DFT results

| formula | symmetry | functional | result |
|---|---|---|---|
| Ni5Sb(PO4)6 | R3 | r2SCAN+U shifted to the HSE06 gap | refractive index perpendicular to the c axis at 589 nm 1.34; n_c(589 nm) 1.93 |
| LiCaPuO5 | C2/c | r2SCAN shifted to the HSE06 gap | RI at 589 nm (along b) 2.19; principal index of refraction at λ = 589 nm with vibration direction 53° from c 2.19; real part of the refractive index at 589 nm with the electric field 29° off the a axis 2.22 |